Simulation summary

Compound	Symmetry	Method	Result
Co2VTe6	C2/m	r2SCAN+rVV10	magnitude of C_Q(V) 3.74 MHz; highest NQR transition frequency for V 0.738 MHz
Ca₂LaNSi	No. 123	r²SCAN	magnitude of C_Q(La) 139 MHz; highest NQR transition frequency for La 29.7 MHz; electric field gradient V_zz at Si 0.66 ×10²¹ V/m²; EFG asymmetry parameter η at the Si site 0.00; electric field gradient V_zz at N -2.02 ×10²¹ V/m²; EFG asymmetry parameter η at the N site 0.00
Ga₂MgPd₂Y	No. 164	r²SCAN	magnitude of C_Q(Ga) 34.7 MHz; highest NQR transition frequency for Ga 17.4 MHz
CuGaHg₂Te₄	No. 121	r2SCAN+rVV10	magnitude of C_Q(Ga) 5.35 MHz; highest NQR transition frequency for Ga 2.67 MHz; electric field gradient V_zz at Te 18.6 ×10²¹ V/m²; EFG asymmetry parameter η at the Te site 0.65
CuMnPt₆	No. 123	r²SCAN	magnitude of C_Q(Cu) 2.07 MHz; highest NQR transition frequency for Cu 1.04 MHz
LaPdAgIn	R3m	r²SCAN	magnitude of C_Q(Pd) 227 MHz; highest NQR transition frequency for Pd 68.0 MHz; electric field gradient V_zz at Ag 4.29 ×10²¹ V/m²; EFG asymmetry parameter η at the Ag site 0.00; electric field gradient V_zz at In 13.1 ×10²¹ V/m²; EFG asymmetry parameter η at the In site 0.00
GeKSTe₂Tl	No. 12	r2SCAN+rVV10	magnitude of C_Q(S) 25.0 MHz; highest NQR transition frequency for S 12.9 MHz
Ni₂Pd₂Zn₃	No. 166	r²SCAN	magnitude of C_Q(Pd) 32.8 MHz; highest NQR transition frequency for Pd 9.84 MHz
Ga₆NV₁₀	No. 162	r²SCAN	magnitude of C_Q(N) 0.069 MHz; highest NQR transition frequency for N 0.052 MHz
Cr₃MnNb₂	No. 194	r²SCAN	magnitude of C_Q(Cr) 3.47 MHz; highest NQR transition frequency for Cr 1.83 MHz; electric field gradient V_zz at Mn -2.48 ×10²¹ V/m²; EFG asymmetry parameter η at the Mn site 0.14; magnitude of C_Q(Mn) 19.8 MHz; highest NQR transition frequency for Mn 5.91 MHz
Au₂InSbSe₄	No. 1	r2SCAN+rVV10	magnitude of C_Q(Sb) 169 MHz; highest NQR transition frequency for Sb 50.6 MHz
IOPr	No. 129	r2SCAN+rVV10	magnitude of C_Q(I) 92.7 MHz; highest NQR transition frequency for I 27.8 MHz
Mg₂Pd₉V	No. 123	r²SCAN	magnitude of C_Q(V) 0.882 MHz; highest NQR transition frequency for V 0.189 MHz
Br₂ClMn	No. 52	r2SCAN+U+rVV10	magnitude of C_Q(Br) 229 MHz; highest NQR transition frequency for Br 125 MHz; electric field gradient V_zz at Cl 16.2 ×10²¹ V/m²; EFG asymmetry parameter η at the Cl site 0.37; magnitude of C_Q(Cl) 32.0 MHz; highest NQR transition frequency for Cl 16.4 MHz
Ca₂IKO₆	No. 31	r²SCAN	magnitude of C_Q(Ca) 2.27 MHz; highest NQR transition frequency for Ca 0.462 MHz; electric field gradient V_zz at I -1.78 ×10²¹ V/m²; EFG asymmetry parameter η at the I site 0.28; magnitude of C_Q(I) 29.6 MHz; highest NQR transition frequency for I 8.74 MHz
Rb2MnSe2S	P-1	r2SCAN+rVV10	magnitude of C_Q(S) 8.79 MHz; highest NQR transition frequency for S 4.50 MHz
Au₇Mg₂Pd₂	No. 71	r²SCAN	magnitude of C_Q(Pd) 62.6 MHz; highest NQR transition frequency for Pd 17.8 MHz
SrRuGe3	I4mm	r²SCAN	magnitude of C_Q(Ru) 36.8 MHz; highest NQR transition frequency for Ru 11.0 MHz
HfMnAl2	Cmcm	r²SCAN	magnitude of C_Q(Mn) 31.3 MHz; highest NQR transition frequency for Mn 8.37 MHz; electric field gradient V_zz at Al 1.74 ×10²¹ V/m²; EFG asymmetry parameter η at the Al site 0.08; magnitude of C_Q(Al) 6.18 MHz; highest NQR transition frequency for Al 1.85 MHz
Cs₂F₆Nb	No. 164	r²SCAN	magnitude of C_Q(Nb) 78.9 MHz; highest NQR transition frequency for Nb 13.2 MHz; electric field gradient V_zz at F 4.57 ×10²¹ V/m²; EFG asymmetry parameter η at the F site 0.73
Li2BaAl2Ge2	R-3m	r²SCAN	magnitude of C_Q(Ba) 12.3 MHz; highest NQR transition frequency for Ba 6.17 MHz; electric field gradient V_zz at Al -0.34 ×10²¹ V/m²; EFG asymmetry parameter η at the Al site 0.00; magnitude of C_Q(Al) 1.21 MHz; highest NQR transition frequency for Al 0.363 MHz
C4H12Cl3CuN2	C2/c	r2SCAN+rVV10	magnitude of C_Q(Cu) 68.4 MHz; highest NQR transition frequency for Cu 34.3 MHz
BiFMgO₂	No. 99	r²SCAN	magnitude of C_Q(Mg) 4.59 MHz; highest NQR transition frequency for Mg 1.38 MHz; electric field gradient V_zz at O 5.98 ×10²¹ V/m²; EFG asymmetry parameter η at the O site 0.99; magnitude of C_Q(O) 3.70 MHz; highest NQR transition frequency for O 0.981 MHz
Ag₄CuPd	No. 12	r²SCAN	magnitude of C_Q(Cu) 8.06 MHz; highest NQR transition frequency for Cu 4.03 MHz